Compound & Space group & Theory & Result \\
\hline
SrAl2PtPb & I4mm & MACE-MPA-0 (machine-learned potential) & C$_{44}$ 23.77 GPa; Poisson's ratio (Voigt–Reuss–Hill average) 0.353; longitudinal acoustic velocity (polycrystalline average) 3.127 km/s; transverse sound velocity v$_t$ of the polycrystalline aggregate 1.489 km/s; θ$_D$ from the mean sound velocity 173.9 K \\
Bi$_2$Ba$_5$O$_2$ & P4/mmm & PBEsol & C$_{44}$ 15.82 GPa; Poisson's ratio (Voigt–Reuss–Hill average) 0.325 \\